Calculated properties

the reactant complex of the gas-phase protolysis Ti(N(CH3)2)2Cl2 + N2H4 → Ti(N(CH3)2)(NH2NH)Cl2 + HN(CH3)2, singlet; ωB97X-D3(BJ); d(Ti–N) for the bond broken by the reaction: 1.84 Å; Ti-N Mayer bond order (bond broken by the reaction): 1.19; d(H–N) for the bond broken by the reaction: 1.01 Å; H-N Mayer bond order (bond broken by the reaction): 0.95; r_Ti–N (bond formed during the reaction): 2.36 Å; MBO of the Ti–N bond that forms in the reaction: 0.34
second intermediate in the aqueous cleavage of the Ti-N bond of TiF3-NHTi(OH)3 (a cluster model of the oxidised surface of a nitride of Ti) by HF with H3O⁺, 3 further explicit waters, etchant at 1 mol/L, its parts already together, a path on which the metal first binds the new group; at this point: with the bond whole and a new group other than water on the metal; B3LYP-D4/C-PCM; Ti–N distance to the leaving group: 2.054 Å; new Ti–O bond length: 2.186 Å; angle subtended at the central atom by the added group and the leaving group: 176 deg